Calculations on the reaction O-H* + Ru(tmm)(CO)3 → O-Ru(CO)3(tmm·H)* (Ru(tmm)(CO)3 = tricarbonyl(trimethylenemethane)ruthenium) at a full inhibitor layer of 3-hexyne (bound by hexyne + H* → C6H11*; 2.7 per nm²), less one molecule per cell, on native oxide of molybdenum, modeled as amorphous MoO$_3$ with 4.1 OH per nm² (surface cell area 1.46 nm², p = 10 Pa) with transition-state theory on rev-vdW-DF2//r2SCAN+rVV10 (remark: not checked against measurements; a surface atom is drawn up, over an unknown barrier; an unconfirmed saddle; one patch of a glass that a learned potential made; the product can fall back, so it assumes a further step that takes 1 s; with estimated vibrations) yield a log10 of the net rate per site in s⁻¹, ignoring competing reactions (150 °C) of -12.3, a log10 of the net rate per site in s⁻¹, ignoring competing reactions (250 °C) of -12.0 and a log10 of the net rate per site in s⁻¹, ignoring competing reactions (350 °C) of -12.2.
With transition-state theory on r2SCAN+rVV10, we obtain for the reaction Ta(NMe2)5 → Ta(NMe2)4* + NMe2* (Ta(NMe2)5 = pentakis(dimethylamido)tantalum) at a full inhibitor layer of acetic acid (bound by AcOH → C2H3O2* + ½ H2; 7.6 per nm²) on clean ruthenium (0001) surface (surface cell area 1.57 nm², p = 10 Pa) (remark: not checked against measurements; a surface atom is drawn up, over an unknown barrier; from a constrained structure, not a true saddle; its electronic state is in doubt; the final products' energy is unknown; the top may be a constrained point on the way into the layer; with estimated vibrations) a log10 of the net rate per site in s⁻¹, ignoring competing reactions (150 °C) of -68.3, a log10 of the net rate per site in s⁻¹, ignoring competing reactions (250 °C) of -56.5 and a log10 of the net rate per site in s⁻¹, ignoring competing reactions (350 °C) of -48.4.
Calculations on the reaction O-H* + Mo(NMe2)4 → O-Mo(NMe2)3* + HNMe2 (Mo(NMe2)4 = tetrakis(dimethylamido)molybdenum) at a full inhibitor layer of aniline (bound by aniline + OH* → C6H6N* + H2O; 4.5 per nm²), less one molecule per cell, on amorphous Al2O3 with 7.2 OH per nm² (1.11 nm² cell, gas at 10 Pa) with transition-state theory on optB88-vdW//r2SCAN+rVV10 (remark: not checked against measurements; from a constrained structure, not a true saddle; one patch of a glass that a learned potential made; the final products' energy is unknown; the slab has a lower form; with estimated vibrations) yield a log10 of the net rate per site in s⁻¹, ignoring competing reactions (150 °C) of -56.8, a log10 of the net rate per site in s⁻¹, ignoring competing reactions (250 °C) of -46.9 and a log10 of the net rate per site in s⁻¹, ignoring competing reactions (350 °C) of -40.3.
Calculations on the reaction O-H* + RuCpEt(CO)2 → O-Ru(C5H5)(CO)2* + C2H6 (RuCpEt(CO)2 = dicarbonyl(cyclopentadienyl)(ethyl)ruthenium) at a full inhibitor layer of bis(dimethylamino)dimethylsilane (bound by SiMe2(NMe2)2 + H* → SiC4H12N* + C2H7N; 0.7 per nm²) on methyl-functionalized amorphous SiO$_2$ (model of SiOCH) with 2.8 Si-CH$_3$/nm² and 1.4 OH/nm² (surface cell area 1.45 nm², p = 10 Pa) with transition-state theory on ωB97M-V//r2SCAN+rVV10 (remark: not checked against measurements; an unconfirmed saddle; one patch of a glass that a learned potential made; the separated products may be too high; the slab may have a lower form; with estimated vibrations) yield a log10 of the net rate per site in s⁻¹, ignoring competing reactions (150 °C) of -19.4, a log10 of the net rate per site in s⁻¹, ignoring competing reactions (250 °C) of -15.9 and a log10 of the net rate per site in s⁻¹, ignoring competing reactions (350 °C) of -13.6.
Calculations on the reaction [C6H5N]H* + HfCl4 → [C6H5N]HfCl3* + HCl at a full inhibitor layer of aniline (bound by aniline → C6H6N* + ½ H2; 2.0 per nm²) on clean cobalt (0001) surface (surface cell area 1.47 nm², p = 10 Pa) with transition-state theory on rev-vdW-DF2//r2SCAN+rVV10 (remark: not checked against measurements; from a constrained structure, not a true saddle; the separated products may be too high; the true top may be higher; with estimated vibrations) yield a log10 of the net rate per site in s⁻¹, ignoring competing reactions (150 °C) of -2.3, a log10 of the net rate per site in s⁻¹, ignoring competing reactions (250 °C) of 0.7 and a log10 of the net rate per site in s⁻¹, ignoring competing reactions (350 °C) of 2.6.
Calculations on the reaction Hf(NMe2)4 → C8H23HfN4* + H* (by C-H scission; Hf(NMe2)4 = tetrakis(dimethylamido)hafnium) at a full inhibitor layer of iodoethane (bound by EtI → C2H5* + I*; 2.7 per nm²) on bare Cu(111) (1.48 nm² cell, gas at 10 Pa) with transition-state theory on r2SCAN+rVV10 (remark: not checked against measurements; a product has no bond to the surface, and might desorb; assumes that the H is carried off; the inhibitors move aside, over an unknown barrier; with estimated vibrations) yield a log10 of the net rate per site in s⁻¹, ignoring competing reactions (150 °C) of -7.8, a log10 of the net rate per site in s⁻¹, ignoring competing reactions (250 °C) of -7.4 and a log10 of the net rate per site in s⁻¹, ignoring competing reactions (350 °C) of -7.0.
With transition-state theory on ωB97M-V//r2SCAN+rVV10, we obtain for the reaction BuSH → SBu* + H* (by S-H scission, opening one of the surface's Si-Si bonds; BuSH = butanethiol) on NH$_2$/H-terminated Si(100)-(2×1) (one of each per dimer, all NH$_2$ on the same side of the dimer row) (surface cell area 1.18 nm², p = 10 Pa) (remark: r2SCAN+rVV10 missed its lab check on sticking probabilities; with estimated vibrations) a log10 of the net rate per site in s⁻¹, ignoring competing reactions (150 °C) of -18.1, a log10 of the net rate per site in s⁻¹, ignoring competing reactions (250 °C) of -15.1, a log10 of the net rate per site in s⁻¹, ignoring competing reactions (350 °C) of -13.0 and a log10 of the net rate per site in s⁻¹, ignoring competing reactions (450 °C) of -11.5.
Calculations on the reaction MoCl5 → MoCl4* + Cl* at a full inhibitor layer of 1,2-ethanedithiol (bound by ethanedithiol → C2H4* + 2 S* + H2; 2.0 per nm²), less one molecule per cell, on clean tungsten (110) surface (surface cell area 1.48 nm², p = 10 Pa) with transition-state theory on rev-vdW-DF2//r2SCAN+rVV10 (remark: not checked against measurements; the inhibitors move aside, over an unknown barrier; with estimated vibrations) yield a log10 of the net rate per site in s⁻¹, ignoring competing reactions (250 °C) of 4.1, a log10 of the net rate per site in s⁻¹, ignoring competing reactions (400 °C) of 4.1 and a log10 of the net rate per site in s⁻¹, ignoring competing reactions (550 °C) of 4.0.
Calculations on the reaction TiCl4 → TiCl3* + Cl* on amorphous TiO$_2$ surface bearing 4.1 OH groups per nm² (surface cell area 1.46 nm², p = 10 Pa) with transition-state theory on r2SCAN+rVV10 (remark: this method missed its lab check on sticking probabilities; one patch of a glass that a learned potential made; the adsorbed molecule has a nearly broken bond; the product can fall back, so it assumes a further step that takes 1 s; with estimated vibrations) yield a log10 of the net rate per site in s⁻¹, ignoring competing reactions (150 °C) of -2.5, a log10 of the net rate per site in s⁻¹, ignoring competing reactions (250 °C) of -2.1, a log10 of the net rate per site in s⁻¹, ignoring competing reactions (350 °C) of -3.5 and a log10 of the net rate per site in s⁻¹, ignoring competing reactions (450 °C) of -4.8.
With transition-state theory on optB88-vdW//r2SCAN+rVV10, we obtain for the reaction thiophene → C4H3S* + H* (by C-H scission, with the H going to the surface's N) on bare TiN(100) slab (surface cell area 1.16 nm², p = 10 Pa) (remark: r2SCAN+rVV10 missed its lab check on sticking probabilities; its electronic state is in doubt; the product can fall back, so it assumes a further step that takes 1 s; with estimated vibrations) a log10 of the net rate per site in s⁻¹, ignoring competing reactions (150 °C) of -15.9, a log10 of the net rate per site in s⁻¹, ignoring competing reactions (250 °C) of -15.4, a log10 of the net rate per site in s⁻¹, ignoring competing reactions (350 °C) of -15.0 and a log10 of the net rate per site in s⁻¹, ignoring competing reactions (450 °C) of -14.8.
With transition-state theory on r2SCAN+rVV10, we obtain for the reaction C2H2N3* + H2 → triazole + H* at a full inhibitor layer of 1,2,4-triazole (bound by triazole + NH2* → C2H2N3* + NH3; 3.4 per nm²) on amorphous Si$_3$N$_4$ with 4.3×10¹⁴ cm⁻² NH$_2$ and 4.3×10¹⁴ cm⁻² NH (surface cell area 1.16 nm², p = 10 Pa) (remark: this method missed its lab check on layers' densities and losses; its edge-sharing tetrahedra may be unusually reactive; one patch of a glass that a learned potential made; the loss may only thin the layer; the slab has a lower form) a log10 of the net rate per site in s⁻¹, ignoring competing reactions (150 °C) of -31.3, a log10 of the net rate per site in s⁻¹, ignoring competing reactions (250 °C) of -24.5, a log10 of the net rate per site in s⁻¹, ignoring competing reactions (350 °C) of -19.8 and a log10 of the net rate per site in s⁻¹, ignoring competing reactions (450 °C) of -16.4.
Calculations on the reaction aniline → NHPh* + H* (by N-H scission) on Cu$_2$O(100) with 5.6 bridging OH per 100 Å² (model for the native oxide on copper) (surface cell area 1.43 nm², p = 10 Pa) with transition-state theory on rev-vdW-DF2//r2SCAN+rVV10 (remark: this method missed its lab check on sticking probabilities; the product can fall back, so it assumes a further step that takes 1 s; with estimated vibrations) yield a log10 of the net rate per site in s⁻¹, ignoring competing reactions (150 °C) of -5.1, a log10 of the net rate per site in s⁻¹, ignoring competing reactions (250 °C) of -6.9, a log10 of the net rate per site in s⁻¹, ignoring competing reactions (350 °C) of -8.0 and a log10 of the net rate per site in s⁻¹, ignoring competing reactions (450 °C) of -8.8.
Calculations on the reaction BuPO3H2 → PC4H10O3* + H* (BuPO3H2 = butylphosphonic acid) on amorphous HfO$_2$ surface bearing 6.7 OH groups per nm² (surface cell area 1.19 nm², p = 10 Pa) with transition-state theory on optB88-vdW//r2SCAN+rVV10 (remark: r2SCAN+rVV10 missed its lab check on sticking probabilities; no saddle was found; one patch of a glass that a learned potential made; the product can fall back, so it assumes a further step that takes 1 s) yield a log10 of the net rate per site in s⁻¹, ignoring competing reactions (150 °C) of 4.3, a log10 of the net rate per site in s⁻¹, ignoring competing reactions (250 °C) of 4.1, a log10 of the net rate per site in s⁻¹, ignoring competing reactions (350 °C) of 1.0 and a log10 of the net rate per site in s⁻¹, ignoring competing reactions (450 °C) of -1.6.
With transition-state theory on rev-vdW-DF2//r2SCAN+rVV10, we obtain for the reaction O-H* + Ru(EtCp)2 → O-Ru(EtCp)* + EtCpH (Ru(EtCp)2 = bis(ethylcyclopentadienyl)ruthenium) at a full inhibitor layer of trimethoxy(propyl)silane (bound by Si(nPr)(OMe)3 + H* → SiC5H13O2* + CH4O; 2.3 per nm²) on m-ZrO$_2$($\bar{1}$11) hydroxylated with 4.5 bridging OH nm⁻² (surface cell area 1.33 nm², p = 10 Pa) (remark: not checked against measurements; from a constrained structure, not a true saddle; the final products' energy is unknown; with estimated vibrations) a log10 of the net rate per site in s⁻¹, ignoring competing reactions (150 °C) of -53.3, a log10 of the net rate per site in s⁻¹, ignoring competing reactions (250 °C) of -43.4 and a log10 of the net rate per site in s⁻¹, ignoring competing reactions (350 °C) of -36.8.
Calculations on the reaction [C2H4O]H* + MoO2Cl2 → [C2H4O]MoO2Cl* + HCl at a full inhibitor layer of ethanol (bound by EtOH → C2H5O* + ½ H2; 4.2 per nm²), less one molecule per cell, on bare Pt(111) (1.67 nm² cell, gas at 10 Pa) with transition-state theory on rev-vdW-DF2//r2SCAN+rVV10 (remark: not checked against measurements; a higher saddle may lie on the way; a lower path may exist; an unconfirmed saddle; with estimated vibrations) yield a log10 of the net rate per site in s⁻¹, ignoring competing reactions (250 °C) of -3.0, a log10 of the net rate per site in s⁻¹, ignoring competing reactions (400 °C) of -2.3 and a log10 of the net rate per site in s⁻¹, ignoring competing reactions (550 °C) of -1.8.
With transition-state theory on rev-vdW-DF2//r2SCAN+rVV10, we obtain for the reaction HfCl4 → HfCl3* + Cl* at a full inhibitor layer of acetylacetone (enol) (bound by Hacac + OH* → C5H7O2* + H2O; 2.5 per nm²) on model ruthenium native oxide, disordered RuO$_2$ on Ru(0001), OH density 3.8 per nm² (surface cell area 1.57 nm², p = 10 Pa) (remark: not checked against measurements; its electronic state is in doubt; one patch of a glass that a learned potential made; the product can fall back, so it assumes a further step that takes 1 s; with estimated vibrations) a log10 of the net rate per site in s⁻¹, ignoring competing reactions (150 °C) of -2.2, a log10 of the net rate per site in s⁻¹, ignoring competing reactions (250 °C) of -3.4 and a log10 of the net rate per site in s⁻¹, ignoring competing reactions (350 °C) of -5.2.
Calculations on the reaction MoOCl3* + H2 → MoHCl3(OH)* on AlN(0001) with θ(NH$_2$) = 0.75 and θ(NH$_3$) = 0.25 on top-layer Al, holding the chemisorbed fragment from N-H* + MoOCl$_4$ → N-MoOCl$_3$* + HCl (surface cell area 1.00 nm², p = 10 Pa) with transition-state theory on r2SCAN+rVV10 (remark: not checked against measurements; the polar slab has an unscreened field; the precursor's own reaction is doubtful; the product can fall back, so it assumes a further step that takes 1 s; the reference surface relaxed to a lower form; with estimated vibrations) yield a log10 of the net rate per site in s⁻¹, ignoring competing reactions (150 °C) of -20.8, a log10 of the net rate per site in s⁻¹, ignoring competing reactions (250 °C) of -17.8, a log10 of the net rate per site in s⁻¹, ignoring competing reactions (350 °C) of -16.8 and a log10 of the net rate per site in s⁻¹, ignoring competing reactions (450 °C) of -16.1.
Calculations on the reaction [C4H9S]* + Mo(C6H6)2 → [C4H9S]Mo(C6H6)* + C6H6 at a full inhibitor layer of butanethiol (bound by BuSH → C4H9S* + ½ H2; 5.9 per nm²), less one molecule per cell, on clean molybdenum (110) surface (surface cell area 1.54 nm², p = 10 Pa) with transition-state theory on optB88-vdW//r2SCAN+rVV10 (remark: not checked against measurements; a structure isn't fully relaxed; from a constrained structure, not a true saddle; its electronic state is in doubt; the final products' energy is unknown; with estimated vibrations) yield a log10 of the net rate per site in s⁻¹, ignoring competing reactions (150 °C) of -53.5, a log10 of the net rate per site in s⁻¹, ignoring competing reactions (250 °C) of -43.5 and a log10 of the net rate per site in s⁻¹, ignoring competing reactions (350 °C) of -36.6.
Calculations on the reaction O-H* + MoCl5 → O-MoCl4* + HCl at a full inhibitor layer of acetylacetone (enol) (bound by Hacac + OH* → C5H7O2* + H2O; 3.1 per nm²) on amorphous Ta$_2$O$_5$ surface bearing 4.7 OH groups per nm² (surface cell area 1.27 nm², p = 10 Pa) with transition-state theory on rev-vdW-DF2//r2SCAN+rVV10 (remark: not checked against measurements; one patch of a glass that a learned potential made; the slab has a lower form; with estimated vibrations) yield a log10 of the net rate per site in s⁻¹, ignoring competing reactions (250 °C) of -4.5, a log10 of the net rate per site in s⁻¹, ignoring competing reactions (400 °C) of -3.6 and a log10 of the net rate per site in s⁻¹, ignoring competing reactions (550 °C) of -3.0.